rev-vdW-DF2 gives Ta(CH3C(CH2)CH3)Cl4* → TaCl4* + CH3C(CH2)CH3* on the Al-terminated Al3Ta(110) surface (remark: this method missed its lab check) an activation energy (Ea) relative to the adsorbed reactant state of 0.33 eV.
r²SCAN+rVV10 predicts that a W atom (in F4HOW; bonded to O and 4 F, and to O of the surface) of the adsorbed product of the step O-WF5* + H2O → O-WF4(OH)* + HF (earlier: WF6 binds at O-H and loses F as HF) on hydroxylated α-cristobalite SiO2(101) (single silanols, 4.9 OH/nm²) (at a coverage of 0.61/nm²) (remark: the product may have lower forms) has a d_W-O of 1.81 Å, a minimum W–F bond length of 1.84 Å, a maximum bond distance r_max(W–F) of 1.92 Å, a r(W_ads–O_surf) of 1.85 Å and a height relative to the topmost heavy atom of the surface before adsorption of 1.8 Å.
PBEsol on r²SCAN geometries predicts that dissolved Zn in CuAl2 [I4/mcm] (rich limits set by the pure elements or spontaneous vacancies, ignoring other compounds) (remark: the same calculation in r2SCAN missed its lab check) has an equilibrium activation energy for diffusion by the Al vacancy mechanism, relative to its most stable site (Cu-rich limit) of 1.78 eV and an activation energy for Al-vacancy-mediated diffusion at equilibrium under Al-rich conditions, referenced to the most stable site of 2.35 eV.
ωB97X-D3(BJ) predicts that gaseous AsO2H⁻ (doublet, anion of: hydridodioxoarsenic) has a stockholder (Hirshfeld) charge on As of 0.15 e, a Hirshfeld charge on each O atom of -0.54 e, a stockholder (Hirshfeld) charge on H of -0.07 e, an As Hirshfeld spin population of 0.44, a Hirshfeld atomic spin population of each O of 0.23 and a H Hirshfeld spin population of 0.11.
scalar-relativistic r²SCAN gives a pair of neutral Sb and Ba atoms in vacuum (lowest-energy spin-unrestricted solution found) a total spin squared ⟨S²⟩ at an interatomic distance of 1.4 Å of 0.75, a total spin squared ⟨S²⟩ at an interatomic distance of 1.5 Å of 0.75, a total spin squared ⟨S²⟩ at an interatomic distance of 1.6 Å of 0.75, a total spin squared ⟨S²⟩ at an interatomic distance of 1.8 Å of 0.75, a total spin squared ⟨S²⟩ at an interatomic distance of 2 Å of 0.75 and a total spin squared ⟨S²⟩ at an interatomic distance of 2.2 Å of 0.76.
HSE06 on r²SCAN geometries predicts that an O atom (bonded to 4 In; 3.91 Å from the defect) at an O vacancy (charge 0; the missing O was bonded to 2 In and 2 Ga; nearest metals In at 2.1 Å, In at 2.1 Å, Ga at 2.1 Å, Ga at 2.4 Å and In at 3.5 Å) in In-Ga-Zn oxide (amorphous, 3:2:1 metal atomic ratio) (remark: such values missed their lab check; a learned potential made the glass) has a ¹⁷O quadrupolar coupling constant C_Q of 2.05 MHz.
LAK on r²SCAN geometries gives an O atom (bonded to 2 In and 2 Zn; 2.11 Å from the defect) at an O vacancy holding two H (charge +2; as one H on metal and a hydroxyl; the missing O was bonded to 1 In and 3 Zn; nearest metals Zn at 2.0 Å, Zn at 2.3 Å, Zn at 2.4 Å, In at 2.4 Å and Zn at 3.2 Å) in amorphous In-Zn oxide (In:Zn = 1:3) (remark: such values missed their lab check; a learned potential made the glass) a ¹⁷O quadrupolar coupling constant C_Q of -1.14 MHz.
r²SCAN gives one H trapped in an O vacancy in amorphous Ga2O3 (remark: a learned potential made the glass; not checked against measurements; leaves out levels buried in the valence band) a site-to-site standard deviation of the filled Kohn-Sham defect level, q = -1 of 0.48 eV.
RPBE gives the chromium–vacancy complex (Cr(Rh)–v(Rh)) in rhodium [Fm-3m, cubic] (minimum-energy geometry along the jump path) a local magnetic moment on the solute atom of 2.0 μB and a ΔM_tot (defective minus pristine cell) of 0.8 μB.
ωB97M-V//r²SCAN+rVV10 predicts that the reaction Hf* + 4 F* + 3 HCl(g) → Hf vacancy + HfFCl3(g) + 3 HF(g) at a top Hf atom (originally bonded to 5 F and 1 O) on a-HfO2 with 6.7 F/nm² (simulation cell with a 1.19 nm² cross-section parallel to the surface) (remark: r2SCAN+rVV10 missed its lab check on which materials etch; one patch of a glass that a learned potential made; the surface is metastable, as it has a lower form) has an overall reaction energy per removed atom of 5.05 eV.
LAK on r²SCAN geometries gives an O atom (bonded to 1 In, 1 Ga and 1 Zn at 1.82 to 2.26 Å) in amorphous InGaZnO4 with a low mass density of 5.53 g cm⁻³ (melt-quench model no. 2, without defects) (remark: such values missed their lab check; a learned potential made the glass) a ¹⁷O quadrupolar coupling constant C_Q of 4.37 MHz.
rev-vdW-DF2 predicts that the reaction CHCHO* → HCO* + CH* on Ru(10-11) (remark: not checked against measurements) has an energy change of the surface reaction, each species adsorbed on its own of -0.90 eV.
r²SCAN+rVV10 predicts that wurtzite Al0.75Sc0.25N with Ga on 16.7% of the cation sites ((0001) film at 0% biaxial strain, one quasi-random Al28Sc12Ga8N48 cell) has a Q_Bader(Al), mean of 2.50 e, a Q_Bader(Ga), mean of 1.65 e, a Q_Bader(Sc), mean of 1.89 e and a Q_Bader(N), mean of -2.20 e.
HSE06 on r²SCAN+rVV10 geometries gives h-BN-like Al0.83Sc0.17N with 16.7% In substitution on the cation sublattice, layers constrained to be planar (fully relaxed, single Al32Sc8In8N48 SQS) (remark: this method missed its lab check) a calculated band-gap energy (counting any defect levels) of 3.20 eV.
rev-vdW-DF2//r²SCAN+rVV10 predicts that MeOH adsorbed on bare Ge(100), with buckled dimers (p(2×2)) (coverage 0.78 per nm², intact) (remark: the same calculation in r2SCAN+rVV10 missed its lab check) has a ΔE_ads (negative means binding) of -0.68 eV.
PBEsol on HSE06 geometries predicts that a missing oxygen atom (v(O)) in zircon-type hafnium silicate (charge -3, spin 1/2, about Cs symmetry, nucleus: Si with 3 O at 1.77 to 1.78 Å and 1 Hf at 2.53 Å, 2.53 Å from the atom with the most spin) (remark: the state is in doubt; the isotropic part lacks core polarization) has an isotropic ²⁹Si hyperfine parameter A_iso of 25.7 MHz and a silicon-29 dipolar hyperfine coupling constant (A∥ − A_iso)/2 of -16.0 MHz.